When a (100)-oriented slab of CoPt2Ni3 (ca. 13 Å thick, in the ordered crystal's own setting, outermost Pt sites occupied by Al) is calculated with PBE+rVV10L, the density of states within about 0.2 eV of the Fermi level is 1.145 states/eV per atom, the spin polarisation near the Fermi level is -57.65 % and the largest spin moment on one atom is 1.817 μB.
We ran PBEsol on N replacing O in bismuth oxysulfide (I4/mmm) (1 in every 10 substituted) and found that its net spin moment of the cell is 1 μB and its largest spin moment on one atom is 0.126 μB.
We ran PBEsol on SnGe (P63mc) and found that its density of states within about 0.4 eV of the Fermi level is 0.086 states/eV per atom.
We ran r2SCAN+rVV10 on a neutral Cd vacancy (next to 3 Se and 1 Te) in Cd3SeTe2 (P3m1) (24-atom cell, μi = μi(pure element)) (remark: doubtful: it includes the strain energy of another functional's geometry) and found that its formation energy is 3.36 eV.
When a neutral La vacancy in CaCu5-type lanthanum pentanickel (36-atom host supercell) is calculated with r2SCAN, the density of states within about 0.4 eV of the Fermi level is 0.933 states/eV per atom, the spin polarisation near the Fermi level is -63.24 % and the largest spin moment on one atom is 0.740 μB.
We ran optB88-vdW on platinum diantimonide (10-10) (P-3m1) (slab thickness = 6.9 Å) and found that its work function is 4.66 eV.
We ran r2SCAN on InGaAsSb (11-20) (R3m) (slab thickness = 8.6 Å) and found that its electron affinity is 3.90 eV.
We ran PET-MAD-S 1.6 (machine-learned potential) on the (100) surface of LaAgAl3 (I4mm) (6.6 Å film) and found that its surface energy is 1.19 J/m².